Calculated properties

compound  symmetry  case  method  remark  result
ZrSnSSe3  -  2D form, +2.4% uniaxial strain along a shortest lattice vector  GGA-PBE  -  ΔE vs. the undeformed cell 3.710 meV atom⁻¹; 2D uniaxial stress σ (positive in tension) 0.969 N/m
PbGe2SiO8  C2  +0.5% uniaxial strain along [100]  GGA-PBE  -  ΔE vs. the undeformed cell -0.036 meV atom⁻¹; stress along the uniaxial loading direction (positive for tension) 0.100 GPa
Nb5C2N3  Immm  +2.4% biaxial strain in the (001) plane  PET-OMAD-S (machine-learned potential)  -  ΔE vs. the undeformed cell 18.52 meV atom⁻¹; average in-plane stress (tensile positive) 11.00 GPa
Cu6STe5  Pmm2  +1.5% biaxial strain in the (001) plane, other dimensions held  LDA  doubtful: it includes the strain energy of another functional's geometry  ΔE vs. the undeformed cell 7.128 meV atom⁻¹
ordered Si0.5Sn0.5  Pmma  -3% uniaxial strain along [010]  WC  -  ΔE vs. the undeformed cell 7.750 meV atom⁻¹; stress along the uniaxial loading direction (positive for tension) -3.041 GPa
Pt2Co2GeSi3  Pm  -2.4% biaxial strain in the (001) plane  GGA-PBEsol  doubtful  ΔE vs. the undeformed cell 17.42 meV atom⁻¹
NbW2Mo  Pmmm  -1% biaxial strain in the (001) plane  PET-OMat-S (machine-learned potential)  -  ΔE vs. the undeformed cell 4.181 meV atom⁻¹; average in-plane stress (tensile positive) -4.127 GPa
K3NbO8  I-42m  +1.2% biaxial strain in the (100) plane  r²SCAN  -  ΔE vs. the undeformed cell 0.601 meV atom⁻¹; average in-plane stress (tensile positive) 0.879 GPa
Na2H2OS  Pm  -0.8% uniaxial strain along [001]  LDA  -  ΔE vs. the undeformed cell 0.062 meV atom⁻¹; stress along the uniaxial loading direction (positive for tension) -0.156 GPa
In2AlP2Sb  Imm2  -2% biaxial strain in the (001) plane  WC  -  ΔE vs. the undeformed cell 5.947 meV atom⁻¹; average in-plane stress (tensile positive) -1.816 GPa
Be12Ta  I4/mmm  +1.5% biaxial strain in the (100) plane  CHGNet 0.3.0 (machine-learned potential)  -  ΔE vs. the undeformed cell 2.118 meV atom⁻¹; average in-plane stress (tensile positive) 2.605 GPa
HfZrTi2W8  P3m1  -1.2% biaxial strain in the (0001) plane  PET-MAD-S 1.6 (machine-learned potential)  -  ΔE vs. the undeformed cell 5.617 meV atom⁻¹; average in-plane stress (tensile positive) -4.287 GPa
1T-PtSe2  P-3m1  -2.4% uniaxial strain along [1-100]  r²SCAN+D3(BJ)-ATM  doubtful: it relaxed to a cell whose proportions differ from the given one's by over 8%  ΔE vs. the undeformed cell 4.605 meV atom⁻¹; stress along the uniaxial loading direction (positive for tension) -2.843 GPa
BaSrTi2O6  Fm-3m  +1.5% biaxial strain in the (001) plane  LDA  doubtful  ΔE vs. the undeformed cell 6.099 meV atom⁻¹
ordered Sn0.25Si0.75  P-4m2  +1.5% uniaxial strain along [110]  GGA-PBE  -  ΔE vs. the undeformed cell 1.513 meV atom⁻¹; stress along the uniaxial loading direction (positive for tension) 1.380 GPa
Si2CGe  Cm  +1.2% biaxial strain in the (010) plane  GGA-PBEsol  doubtful  ΔE vs. the undeformed cell 2.173 meV atom⁻¹
W3NbS7Se  P3m1  +2% biaxial strain in the (0001) plane  PBE+D3(BJ)  -  ΔE vs. the undeformed cell 11.54 meV atom⁻¹; average in-plane stress (tensile positive) 5.141 GPa
ordered Sn0.25Ge0.75S  C2/m  -2% biaxial strain in the (001) plane  r²SCAN  -  ΔE vs. the undeformed cell 6.950 meV atom⁻¹; average in-plane stress (tensile positive) -2.531 GPa
NaLiV2O6  C2/c  +2% biaxial strain in the (001) plane  PET-OMat-S (machine-learned potential)  -  ΔE vs. the undeformed cell 1.380 meV atom⁻¹; average in-plane stress (tensile positive) 0.702 GPa
antiperovskite Li3OCl  -  +0.75% biaxial strain in the (111) plane  PET-OMAD-S+D3(BJ) (machine-learned potential)  -  ΔE vs. the undeformed cell 0.518 meV atom⁻¹; average in-plane stress (tensile positive) 1.063 GPa
NiFe  C2/m  -0.8% uniaxial strain along [001]  PET-OMat-S (machine-learned potential)  -  ΔE vs. the undeformed cell 0.543 meV atom⁻¹; stress along the uniaxial loading direction (positive for tension) -1.887 GPa
tetragonal spinel ZnV2O4  -  -1.2% uniaxial strain along [110]  PET-OMat-S (machine-learned potential)  doubtful  ΔE vs. the undeformed cell 0.543 meV atom⁻¹; stress along the uniaxial loading direction (positive for tension) -1.280 GPa
CdCl2  R-3m  +4.5% shear strain between [1-100] and [0001]  optB88-vdW  -  ΔE vs. the undeformed cell 1.067 meV atom⁻¹; shear stress 0.277 GPa
CoCuGeSi  Pmc21  +2.4% uniaxial strain along [010], other dimensions held  PET-OMat-S (machine-learned potential)  -  ΔE vs. the undeformed cell 3.884 meV atom⁻¹; stress along the uniaxial loading direction (positive for tension) 3.716 GPa